First-principles data

* monoclinic KSnO$_2$ in P2$_1$/c, #14: r2SCAN+rVV10 theoretical band gap 2.81 eV
* rhombohedral indium sulphide in R$\bar{3}$m, #166: HSE06+D3 theoretical band gap 1.34 eV [experiment: In2S3 (β, I41/amd): band gap = 2.0 eV]